Computed values

crystal & space group & method & result \\
\hline
C16H12CdCl2N4O2 & C2/c & r²SCAN+rVV10 & first-neighbor distance r(N–H) 1.04 angstrom; first-neighbor distance r(C–H) 1.08 angstrom; first-neighbor distance r(C–O) 1.24 angstrom; first-neighbor distance r(C–N) 1.30 angstrom; C–C nearest-neighbor distance 1.38 angstrom; first-neighbor distance r(Cd–N) 2.43 angstrom \\
Al$_3$Ni$_2$PtZr$_3$ & P$\bar{6}$2m & r2SCAN meta-GGA & first-neighbor distance r(Ni–Al) 2.52 angstrom; first-neighbor distance r(Pt–Al) 2.58 angstrom; first-neighbor distance r(Zr–Ni) 2.78 angstrom \\
Bi$_2$S$_8$Sn$_3$ & C2/m & r²SCAN+rVV10 & first-neighbor distance r(Sn–S) 2.49 angstrom; first-neighbor distance r(Bi–S) 2.66 angstrom \\
Al$_2$Li$_2$S$_3$Se & C2 & r2SCAN meta-GGA & first-neighbor distance r(Al–S) 2.26 angstrom; first-neighbor distance r(Al–Se) 2.38 angstrom; first-neighbor distance r(Li–S) 2.44 angstrom \\
Bi$_3$Dy$_5$ & Pnma & r²SCAN+rVV10 & first-neighbor distance r(Dy–Bi) 3.07 angstrom \\
La$_2$PSr & R$\bar{3}$m & r²SCAN+rVV10 & first-neighbor distance r(La–P) 2.92 angstrom; Sr–Sr nearest-neighbor distance 4.17 angstrom \\
AgLiSe & Pmn2$_1$ & r2SCAN meta-GGA & first-neighbor distance r(Li–Se) 2.54 angstrom; first-neighbor distance r(Ag–Se) 2.61 angstrom \\
LaMnOTe$_2$ & C2/m & r2SCAN meta-GGA & first-neighbor distance r(Mn–O) 2.21 angstrom; first-neighbor distance r(La–O) 2.38 angstrom; first-neighbor distance r(Mn–Te) 2.75 angstrom \\
Rb2CeAcSe4 & P2/m & r²SCAN+rVV10 & first-neighbor distance r(Ce–Se) 3.01 angstrom; first-neighbor distance r(Ac–Se) 3.10 angstrom; first-neighbor distance r(Rb–Se) 3.43 angstrom \\
MgIr2In2 & Immm & r2SCAN meta-GGA & Ir–Ir nearest-neighbor distance 2.59 angstrom; first-neighbor distance r(Mg–Ir) 2.64 angstrom; first-neighbor distance r(Ir–In) 2.74 angstrom \\
C$_{12}$H$_9$Cl$_2$CuN$_3$S & Cc & r²SCAN+rVV10 & first-neighbor distance r(H–Cl) 2.22 angstrom; first-neighbor distance r(Cu–Cl) 2.23 angstrom \\
C$_{18}$H$_{20}$Au$_2$N$_8$ & P$\bar{1}$ & r²SCAN+rVV10 & first-neighbor distance r(N–H) 1.03 angstrom; first-neighbor distance r(C–H) 1.08 angstrom; first-neighbor distance r(C–N) 1.16 angstrom; C–C nearest-neighbor distance 1.38 angstrom; first-neighbor distance r(Au–C) 1.97 angstrom \\
CaCl$_8$Li$_2$U & P$\bar{1}$ & r²SCAN+U & first-neighbor distance r(Li–Cl) 2.33 angstrom; first-neighbor distance r(U–Cl) 2.59 angstrom; first-neighbor distance r(Ca–Cl) 2.68 angstrom \\
Nb2Mo8Ga & C2/m & r2SCAN meta-GGA & Mo–Mo nearest-neighbor distance 2.68 angstrom; first-neighbor distance r(Nb–Mo) 2.74 angstrom; first-neighbor distance r(Mo–Ga) 2.76 angstrom \\
MoRuVW & F$\bar{4}$3m & r2SCAN meta-GGA & first-neighbor distance r(V–Mo) 2.67 angstrom; first-neighbor distance r(V–Ru) 2.67 angstrom; first-neighbor distance r(W–Mo) 2.67 angstrom \\
Al$_4$CaPd$_2$Y & Amm2 & r2SCAN meta-GGA & first-neighbor distance r(Pd–Al) 2.55 angstrom; first-neighbor distance r(Ca–Pd) 2.86 angstrom; first-neighbor distance r(Y–Pd) 2.87 angstrom \\
C$_8$H$_4$CuN$_4$NiS$_4$ & P4$_2$/mmc & r²SCAN+rVV10 & first-neighbor distance r(C–H) 1.08 angstrom; first-neighbor distance r(C–N) 1.34 angstrom; first-neighbor distance r(C–S) 1.71 angstrom; first-neighbor distance r(Cu–N) 2.02 angstrom; first-neighbor distance r(Ni–S) 2.15 angstrom \\
As$_4$Co$_3$La$_2$Mn & P$\bar{4}$m2 & r2SCAN meta-GGA & first-neighbor distance r(Co–As) 2.36 angstrom; first-neighbor distance r(Mn–As) 2.56 angstrom; first-neighbor distance r(La–As) 3.11 angstrom \\
η-carbide CCo$_2$W$_4$ & - & r2SCAN meta-GGA & first-neighbor distance r(W–C) 2.12 angstrom; first-neighbor distance r(W–Co) 2.42 angstrom \\
Ga$_3$La$_2$Pt$_4$Zn & P$\bar{4}$m2 & r2SCAN meta-GGA & first-neighbor distance r(Pt–Ga) 2.52 angstrom; first-neighbor distance r(Pt–Zn) 2.58 angstrom; first-neighbor distance r(La–Pt) 3.24 angstrom \\
CaNbO$_3$ & R3c & r2SCAN meta-GGA & first-neighbor distance r(Nb–O) 2.02 angstrom; first-neighbor distance r(Ca–O) 2.37 angstrom \\
Rh$_6$Y$_5$Zr & Immm & r2SCAN meta-GGA & first-neighbor distance r(Zr–Rh) 2.82 angstrom; first-neighbor distance r(Y–Rh) 2.89 angstrom \\
BeHfTe & Cmcm & r²SCAN+rVV10 & Be–Be nearest-neighbor distance 2.09 angstrom; first-neighbor distance r(Be–Te) 2.38 angstrom; first-neighbor distance r(Be–Hf) 2.60 angstrom \\
Th3Ge2 & P4/mbm & r2SCAN meta-GGA & Ge–Ge nearest-neighbor distance 2.74 angstrom; first-neighbor distance r(Th–Ge) 3.09 angstrom \\